Q: What does rVV10 give for the neutral C_i defect in Pt3 Se4 [R-3m] (periodic cell with 28 atoms)?
A: The density of states within about 0.4 eV of the Fermi level is 0.395 states/eV per atom.

Task: estimate the PBEsol result for the neutral V_Cu defect (next to 4 Ag and 8 Cu) in Ag1 Cu6 Pt1 [P4/mmm] (periodic cell with 32 atoms).
Answer: density of states within about 0.4 eV of the Fermi level 0.305 states/eV per atom